{"compound": "vacancy-compensated Mg-doped Pca2₁ Hf0.5Zr0.5O2, Mg on 3.12% of cation sites and vacancies on 1.56% of O sites", "system": "(111) film, +1% epitaxial strain, one Zr16Hf15MgO63 SQS supercell", "method": "HSE06 on r2SCAN+rVV10 geometries", "remark": "not checked against measurements", "calculated band gap (counting any defect levels) [eV]": 5.24}
{"compound": "amorphous SiO2 with one OH group to six Si (modelled as Si36O75H6)", "system": "one CH4 molecule, at one cell's bottleneck, centred 0.54 Å from the nearest atom of the undisturbed glass, closest contact H to O 2.27 Å", "method": "r2SCAN on r2SCAN+rVV10 geometries", "remark": "not checked against measurements; the glass is a bond-switching model", "barrier to permeation (highest point of the easiest path through the glass, relative to the free gas) [eV]": 1.15, "barrier to diffusion (highest point of the easiest path through the glass, relative to the lowest site) [eV]": 1.15}
{"compound": "amorphous In-Zn oxide (In:Zn = 1:1)", "system": "Zn atom (bonded to 4 O at 1.94 to 2.05 Å), defect-free, quenched sample 2", "method": "r2SCAN", "remark": "such values missed their lab check; a learned potential made the glass; the sign means little, as η is near 1", "quadrupole coupling C_Q of ⁶⁷Zn [MHz]": -15.9, "field-gradient asymmetry η": 0.93}
{"compound": "pristine NiAl (110) facet", "system": "F atom (bonded to 2 Al of the surface; one of 2 alike) of reacted F2 (split into 2 × F (on Al)), 1.08 nm⁻² coverage", "method": "PBEsol ΔSCF on r2SCAN+rVV10 geometries", "remark": "its lab check passed, but had no case like this; other products may be lower", "core-level F 1s binding energy (from the Fermi level, calibrated to one measured line) [eV]": 684.98}
{"compound": "gaseous Ta(NtBu)Cl", "system": "name: (tert-butylimido)chlorotantalum", "method": "ωB97X-D3(BJ)", "Ta-N distance [Å]": 1.739, "Ta-Cl distance [Å]": 2.300, "Cl-Ta-N angle [degrees]": 119}
{"compound": "amorphous Si3N4 with 4.3×10¹⁴ cm⁻² NH2 and 4.3×10¹⁴ cm⁻² NH", "system": "reaction Mo(CO)6 → Mo(CO)5* + CO at a full inhibitor layer of acetic acid (bound by AcOH + NH2* → C2H3O2* + NH3; 4.3 per nm²), at a gas pressure of 10 Pa, in a 1.16 nm² simulation cell", "method": "transition-state theory on rev-vdW-DF2//r2SCAN+rVV10", "remark": "not checked against measurements; its edge-sharing tetrahedra may be unusually reactive; one patch of a glass that a learned potential made; the slab has a lower form; with estimated vibrations", "log10 of the rate constant of the reaction from the adsorbed state in s⁻¹ (250 °C)": -7.6}
{"compound": "1H-MoSe2 monolayer, free-standing, with one top-side Se point vacancy and one W atom", "system": "at the site where it settles coming from above, 80 atoms per repeat unit of the sheet", "method": "r2SCAN+rVV10", "highest filled level relative to the vacuum (on the atom's side) [eV]": -5.08, "lowest empty level relative to the vacuum (on the atom's side) [eV]": -4.35}
{"compound": "rutile TiO2 with 2 Ga_Ti and 1 V_O per 8-f.u. cell", "system": "epitaxial (110) film at a biaxial strain of 0%, most stable of the arrangements tested, Cm phase", "method": "HSE06 on r2SCAN+rVV10 geometries", "remark": "not checked against measurements; for one orientation of the dopants", "calculated band gap [eV]": 3.69}
{"compound": "Ga–P bond cleavage in GaCl2(H2O)-PH2 (a cluster model of GaP) by HF in aqueous solution", "system": "3 additional explicit water molecules, 1 M etchant, pathway in which the metal first binds the incoming group", "method": "LC-ωPBE-D3(BJ)/SMD//B3LYP-D4", "remark": "this method missed its lab check; in ωB97M-V/SMD it lies below a neighboring minimum, so is no barrier from that side; includes the metal's uptake of water; the metal may hold too few waters", "Gibbs energy of the third transition state relative to the separated reactants (Ga-P breaks, 25 °C) [kJ/mol]": -10.6}
{"compound": "gaseous AlCl3", "system": "name: aluminium trichloride", "method": "ωB97M-V//ωB97X-D3(BJ)", "change in the cation's energy on relaxing from the neutral's geometry [eV]": -0.49, "change in the anion's energy on relaxing from the neutral's geometry [eV]": -1.17}
{"compound": "IrI3 adsorbate on Ir(111)", "method": "rev-vdW-DF2", "shortest bond from adsorbate Ir to surface Ir [Å]": 2.64, "shortest bond from adsorbate I to surface Ir [Å]": 2.68, "longest Ir-I bond length within the adsorbate [Å]": 2.65}
{"compound": "B4 ZnO", "system": "Ag_Zn–S_O, charge +3, atom: O with 1 S at 1.62 Å and 1 Zn at 2.14 Å, 1.6 Å from the defect", "method": "PBEsol ΔSCF on r2SCAN geometries", "remark": "such values missed their lab check; less sure, as charge may have moved towards the hole", "core-level O 1s binding-energy shift (relative to the perfect crystal) [eV]": 2.79}
{"compound": "lanthanum-doped wurtzite GaN (8.33% of cation sites)", "system": "fully relaxed Ga44La4N48 supercell, one special quasi-random structure", "method": "r2SCAN+rVV10", "volume per cation site [Å³]": 23.98, "c/a ratio": 1.616, "mean internal parameter u": 0.3787}
{"compound": "3R-MoS2", "space_group": "R3m", "system": "As_Mo", "method": "r2SCAN+rVV10 with HSE06 band edges", "remark": "such peaks were too low in GaN; this method missed its lab check on levels", "emission peak if radiative (electron capture at charge 0) [eV]": 1.08}
{"compound": "adsorbed H2O on Ru(10-15) with preadsorbed O at 8.9 atoms/nm²", "system": "supercell area of 1.35 nm²", "method": "RPBE//rev-vdW-DF2", "remark": "the same calculation in rev-vdW-DF2 missed its lab check on clean surfaces; the layer rearranges into a higher form than its reference, and a lower one may exist; the search may have missed a lower arrangement of the layer", "adsorption energy (negative if bound) [eV]": -0.44, "change in adsorption energy from the clean surface (positive if weaker) [eV]": -0.03}
{"compound": "SiCl3CH3/PtSi(011), Si-terminated, axes b < a < c", "method": "rev-vdW-DF2", "remark": "this method missed its lab check", "adsorption energy (negative if bound) [eV]": -0.41, "formation energy (against CH4(g), SiH4(g), HCl(g) and H2(g)) [eV]": -2.79}
{"compound": "OH-terminated α-cristobalite SiO2(101) with 4.9 single Si-OH groups per nm²", "system": "band of the O-H stretch of OH bonded to Hf and Si (one mode per cell) at the reacting site after the step O-HfCl3* + H2O → O-HfCl2(OH)* + HCl (earlier: HfCl4 binds at O-H and loses Cl as HCl), 1.6 nm² surface cell", "method": "rev-vdW-DF2", "remark": "not checked against measurements; the product may have lower forms", "infrared intensity (per cell, field normal to the surface) [km/mol]": 6.3}
{"compound": "gas-phase reaction SnH2Br2 → SnHBr2 + H", "method": "ωB97M-V//PBE0-D3(BJ)", "bond dissociation enthalpy at 298 K [kJ/mol]": 295.3, "Gibbs energy of reaction at 298 K and 1 bar [kJ/mol]": 259, "Gibbs energy of reaction at 500 K and 1 bar [kJ/mol]": 233, "Gibbs energy of reaction at 700 K and 1 bar [kJ/mol]": 207}
{"compound": "free-standing monolayer 1H-WS2 with a vacancy of one W and all its six S neighbours", "system": "74-atom periodic supercell", "method": "r2SCAN+rVV10", "highest filled level relative to the vacuum [eV]": -5.60, "lowest empty level relative to the vacuum [eV]": -5.21}
{"compound": "clean (110) surface of tungsten", "system": "bis(cyclopentadienyl)dihydridomolybdenum adsorbed on a full inhibitor layer of bis(dimethylamino)dimethylsilane (bound by SiMe2(NMe2)2 → SiC4H12N* + C2H6N*; 1.3 per nm²), less one molecule per cell,, surface cell area 1.48 nm²", "method": "r2SCAN+rVV10", "shortest distance from the molecule's C to the surface's W [Å]": 2.11, "shortest distance from the molecule's Mo to the surface's W [Å]": 2.58, "height of the precursor's Mo above the undisturbed layer's top heavy atom [Å]": -1.4, "net Bader charge of the adsorbed molecule [e]": -1.95}
{"compound": "(100)-oriented silicon (2x1 reconstruction, each dimer atom passivated by one hydrogen atom)", "system": "ordered monolayer of the alkene C8H7F9 (Si-H* + R-CH=CH2 → Si-CH2CH2R*, R = 1H,1H,2H,2H-perfluorohexyl)", "method": "BEEF-vdW on rev-vdW-DF2 geometries", "remark": "this kind of calculation missed its lab check", "packing density with the lowest energy per molecule (out of 2.26 and 3.38) [molecules/nm²]": 2.26}
{"compound": "gaseous GaMe2Cl⁺", "system": "doublet, cation of: chlorodimethylgallium", "method": "ωB97X-D3(BJ)", "highest Hirshfeld spin population on one methyl ligand": 0.69, "Hirshfeld spin population on the Cl atom": 0.06}
{"compound": "gaseous Ir(EtCp)", "system": "name: (ethylcyclopentadienyl)iridium", "method": "binary-encounter-Bethe (BEB) theory on Hartree-Fock orbitals with an ωB97M-V threshold", "remark": "not checked against measurements; Hartree-Fock's electronic state may differ from DFT's", "total electron-impact ionization cross section at 50 eV [Å²]": 21.8, "total electron-impact ionization cross section at 70 eV [Å²]": 22.8, "total electron-impact ionization cross section at 100 eV [Å²]": 22.1, "total electron-impact ionization cross section at 200 eV [Å²]": 17.5, "total electron-impact ionization cross section at 500 eV [Å²]": 10.3, "total electron-impact ionization cross section at 1000 eV [Å²]": 6.22}
{"compound": "polar orthorhombic (Pca21) ZrO2 with In on 6.25% of the cation sites and Nb on 6.25% of the cation sites", "system": "fully relaxed, one Zr28In2Nb2O64 SQS, uniform switching through the tetragonal P4_2/nmc structure", "method": "r2SCAN+rVV10", "remark": "this method missed its lab check; real films switch at far lower fields", "intrinsic coercive field from the path's steepest slope (forward) [MV/cm]": 9.4, "intrinsic coercive field from the path's steepest slope (backward) [MV/cm]": 9.9}
{"compound": "gaseous Ru(NH2)", "system": "name: amidoruthenium", "method": "ωB97M-V//ωB97X-D3(BJ)", "change in the cation's energy on relaxing from the neutral's geometry [eV]": 0.00}
{"compound": "Si dangling bond (backed by three O) near the interface of nitrided SiO2 on Si0.75Ge0.25(110) strained to Si", "system": "6.1 angstroms inside the SiO2 (amorphous) from interface 1", "method": "HSE06", "remark": "one site in one model; this method missed its lab check", "transition level above valence band of Si0.75Ge0.25 (+1/0) [eV]": 0.09, "transition level below conduction band of Si0.75Ge0.25 (+1/0) [eV]": 0.80, "transition level above valence band of amorphous SiO2 (+1/0) [eV]": 3.94, "transition level below conduction band of amorphous SiO2 (+1/0) [eV]": 3.54}
{"compound": "C2H2 on the Co/Si-terminated (100) surface of CoSi", "method": "r2SCAN+rVV10//rev-vdW-DF2", "remark": "the same calculation in rev-vdW-DF2 missed its lab check on binding energies; the slab's lower magnetic state isn't used", "harmonic free energy of adsorption at 10 Pa (200 °C) [eV]": -0.97, "harmonic free energy of adsorption at 10 Pa (300 °C) [eV]": -0.71, "harmonic free energy of adsorption at 10 Pa (400 °C) [eV]": -0.45}
{"compound": "surface reaction NH2* + O* → NH* + OH* on the Al-terminated (001) surface of θ-CuAl2", "method": "harmonic transition-state theory on r2SCAN+rVV10//rev-vdW-DF2", "remark": "the same calculation in rev-vdW-DF2 missed its lab check on barriers; the saddle has no imaginary mode on a rigid slab", "log10 of the forward rate constant in s⁻¹ (200 °C, per site at unit coverages)": -3.5, "log10 of the forward rate constant in s⁻¹ (300 °C, per site at unit coverages)": -0.6, "log10 of the forward rate constant in s⁻¹ (400 °C, per site at unit coverages)": 1.4, "log10 of the backward rate constant in s⁻¹ (300 °C, per site at unit coverages)": 3.6}
{"compound": "gas-phase dissociation AlH2(NHMe)⁻ → AlH2 + NHMe⁻", "method": "ωB97M-V//ωB97X-D3(BJ)", "remark": "not checked against measurements; the ion is at best metastable", "dissociation energy at 0 K [eV]": 3.76}
{"compound": "SnO2 (P42/mnm) with Mo on 3.12% of the Sn sites (8.6×10²⁰ cm⁻³)", "system": "periodic array of neutral dopants, at the undoped r2SCAN lattice, no spin-orbit coupling", "method": "TASK on r2SCAN geometries", "remark": "not checked against measurements", "mean energy of the lowest minority-spin Mo d level in the conduction band (above the valence band edge) [eV]": 4.61, "bottom of the lowest minority-spin Mo d level in the conduction band (above the valence band edge) [eV]": 4.43, "top of the lowest minority-spin Mo d level in the conduction band (above the valence band edge) [eV]": 4.72, "filling of the lowest minority-spin Mo d level in the conduction band [%]": 0.0, "share on Mo of the lowest minority-spin Mo d level in the conduction band [%]": 72}
{"compound": "substitutional N on the O site in amorphous In-Zn-O (In:Zn = 1:3)", "system": "n-type limit (EF at the CBM), ½N2 and ½O2 reservoirs, O site with pre-defect bonds Zn–O 1.93, 2.02, 2.03 Å and In–O 2.11 Å", "method": "DD-PBE0", "remark": "a learned potential made the glass; not checked against measurements, and a related check on crystals missed; a single hole may be bound too weakly; one site in one model", "formation energy (charge 0) [eV]": 4.41}
{"compound": "Si vacancy near the interface of SiO2 on 4H-SiC(11-20)", "system": "site coordinated to 4 C in the 4H-SiC layer, at a distance of 5.3 Å from interface 2", "method": "HSE06", "remark": "one site in one model", "net spin moment (charge state -2) [μB]": 2, "shortest distance across the vacancy, C-C (charge state -2) [Å]": 3.29, "largest Hirshfeld spin of one atom, on C (charge state -2) [μB]": 0.54}